Simulation summary

4H-SiC (P63mc), Cr migration by the interstitial mechanism, path: the lowest for long-range travel within one plane, charge 0 by DFT-r2SCAN (remark: a change of spin could lower the barrier; a rival form or path lies close; the supercell may bias an open shell's anisotropy; a doubtful electronic state; not checked against measurements) → diffusion barrier at -1.5% volume change under isotropic (hydrostatic) strain 3.365 eV, diffusion barrier at +1.5% volume change under isotropic (hydrostatic) strain 2.949 eV, diffusion barrier for the most favourable orientation under uniaxial [100] loading, strain -1% 3.099 eV, diffusion barrier for the most favourable orientation under uniaxial [100] loading, strain +1% 3.138 eV
PO* + * → O* + P* on Al/Ir-terminated IrAl(110), with * a surface site by harmonic transition-state theory on r2SCAN+rVV10//rev-vdW-DF2 (remark: the same calculation in rev-vdW-DF2 missed its lab check on barriers) → log10 of the forward rate constant in s⁻¹ at 200 °C 6.6, log10 of the forward rate constant in s⁻¹ at 300 °C 7.7, log10 of the forward rate constant in s⁻¹ at 400 °C 8.5, log10 of the reverse rate constant in s⁻¹ at 300 °C, per site at unit coverages 6.7
wurtzite GaN with La on 16.7% of the cation sites, (0001) film at +3% biaxial strain, one quasi-random Ga40La8N48 cell, uniform polarization reversal through the layered hexagonal structure by DFT (LDA) (remark: not checked against measurements) → polarization reversal barrier 353.8 meV per formula unit, E_reversed − E_initial (dopants fixed in place) 5.5 meV per formula unit, Psp (half the switching charge along c) 110.0 μC cm⁻²
AuAl (P21/m, no. 11), substitutional Cl (Cl_Au) in the off-centre configuration, 2e Au site with nearest neighbour Al at 2.59 Å (β = 92°) by RPBE + defect scattering theory (remark: not checked against measurements) → Tr(Δρ0)/(3c) (c → 0) 21.5 μΩ cm per at.%
isolated slab with 8 metal-atom layers built from bulk P21/c HfO2 in the (110) orientation, 38 Å² surface cell, 1 HCl added to each of the top and bottom faces by r2SCAN+rVV10 (remark: not checked against measurements; sensitive to the arrangement of H) → absolute vacuum-level difference between the two surfaces 0.00 eV, ionization energy shift with respect to the bare film (referenced to the bulk band edge, average of both faces) 2.00 eV
SiF2CH3(a) → SiFCH3(a) + F(a) on the Si-terminated (112) face of the tetragonal polymorph of MoSi2 by optB88-vdW//rev-vdW-DF2 (remark: not checked against measurements) → energy of reaction with all species adsorbed separately -0.04 eV
β-Si3N4(0001) surface with 6.0 OH groups and 6.0 NH groups per nm², etch step (*N)2(*NH)Si(OH) + H2O(g) → (*N)(*NH)Si(OH)2 + *NH (H2O breaking the Si-N back bond (to *N)), periodic slab with a lateral area of 1.50 nm² by r2SCAN+rVV10 (remark: the surface is metastable, as it has a lower form) → Si–O distance of the newly created bond at the product geometry 1.66 Å, N–H distance of the newly created bond at the product geometry 1.01 Å
amorphous multicomponent oxide with In, Ga and Zn cations in a mole ratio of 1:2:1, O atom (bonded to 1 In, 2 Ga and 1 Zn; 2.86 Å from the defect) at an O vacancy (charge +2; the missing O was bonded to 2 Ga and 1 Zn; nearest metals Zn at 2.2 Å, Ga at 2.3 Å, Ga at 2.6 Å, Zn at 3.3 Å and Zn at 3.5 Å) by DFT-r2SCAN (remark: not checked against measurements; a learned potential made the glass; without the cell's charged background, about 0.2 eV higher per unit of positive charge; with the core hole its sign may differ) → O 1s binding energy shift without final-state effects, relative to the O average in the defect-free film 0.75 eV, O 1s BE shift (initial state only, same atom, defective minus pristine) 0.14 eV
the reaction AlFI2* → AlFI* + I* on Al/Rh-terminated RhAl(110) by rev-vdW-DF2 (remark: this method puts whole depositions too far uphill; a bond is so stretched that an adsorbate may be little more than its pieces; a pose with a barely broken bond is lower) → energy of reaction with all species adsorbed separately -0.03 eV
iridium (Fm-3m, no. 225), [100] tensile test at a constant confining pressure of 4 GPa, other stresses relaxed, stress and strain measured from the hydrostatically compressed state by DFT-r2SCAN (remark: past the first instability in r2SCAN) → frequency of the softest non-translational phonon mode in a small supercell under 12.5% tensile strain (negative values denote imaginary modes) -1.78 THz, frequency of the softest non-translational phonon mode in a small supercell under 15% tensile strain (negative values denote imaginary modes) -2.75 THz, frequency of the softest non-translational phonon mode in a small supercell under 17.5% tensile strain (negative values denote imaginary modes) -3.32 THz
the gas-phase reaction Ir(thd)3 → Ir(thd)2 + thd, thd: 2,2,6,6-tetramethyl-3,5-heptanedionato by a collision-limit estimate on ωB97M-V//PBE0-D3(BJ) (remark: not checked against measurements) → log10 of an upper bound on the high-pressure rate constant in s⁻¹ at 200 °C -14.5, log10 of an upper bound on the high-pressure rate constant in s⁻¹ at 300 °C -7.9, log10 of an upper bound on the high-pressure rate constant in s⁻¹ at 400 °C -3.3
a vacancy of Zr in amorphous Ru50Zr50, mean over sites by DFT-r2SCAN (remark: not checked against measurements; a learned potential made the glass; only 1 site gave a value; sites were chosen for an easy hop of the host's atom) → vacancy migration barrier via a neighboring Zr atom 0.35 eV
Al4Ca (I4/mmm, no. 139), Ca_i, Ca-Ca dumbbell on the Ca site, approximately along ⟨001⟩ by PBEsol + dilute-defect thermodynamics with r2SCAN vibrations (remark: not checked against measurements) → log10 ceq (per lattice site) at 400 °C, stoichiometric composition -24.2, log10 of the equilibrium defect site fraction (per lattice site) at 400 °C, 0.2 at.% Al excess -25.9, log10 of the equilibrium defect site fraction (per lattice site) at 400 °C, 0.2 at.% Ca excess -15.6
N in place of one Ti atom 2.2 Å below the TiN(100) surface, nitrogen relaxes away from the ideal site by RPBE on rescaled rev-vdW-DF2 geometries (remark: the same calculation in rev-vdW-DF2 missed its lab check on pure metals; reference state: run without spin, though it may be magnetic) → segregation energy relative to the equivalent site 4.2 Å below the surface (negative if this site is favored) -2.50 eV
hydroxylated (0001) slab of hexagonal La2O3 bearing 10.0 OH per square nanometer of surface, reaction O-H* + O-Hf(C5H5)(NMe2)2* → (O)2Hf(C5H5)(NMe2)* + HNMe2 (later ligand exchange; following O-H* + HfCp(NMe2)3 → O-Hf(C5H5)(NMe2)2* + HNMe2; the grafted Hf is bonded to one O and one OH of the surface), 1.20 nm² slab cell by HSE06-D3(BJ)//r2SCAN+rVV10 (remark: r2SCAN+rVV10 missed its lab check on barriers) → E_act 0.31 eV, reverse barrier from the adsorbed products 0.42 eV, Ea,overall incl. desorption (largest energy increase from any state to a later one) 0.61 eV
Zn2SiO4 in non-crystalline form, reaction Si-O + HF → Si-F + H-O of one molecule with one Si-O bond, at one 1.63 Å bond picked as typical, with the attacked Si bonded to 4 O, and the leaving O to 1 Si and 2 Zn at angles of 122° and 129° to the bond, with the molecule beside it, before it reacts by r2SCAN+rVV10 (remark: a learned potential made the glass; other bonds change too; the molecule is no longer intact at the start) → distance between the attacked Si and the leaving O 1.82 Å, distance between the attacked Si and the F of the molecule 1.78 Å, distance between the attacking molecule's fluorine and the transferring hydrogen 1.85 Å, leaving O–transferred H separation 0.98 Å